First-principles data

TeO3 in R-3c; r²SCAN+rVV10; crystal density: 6.46 g cm⁻³; decomposition energy (negative if stable): -79 meV/atom; crystal binding energy relative to isolated atoms: 3.77 eV atom⁻¹ [experiment: density = 5.08 g/cm³ (288 to 298 K)]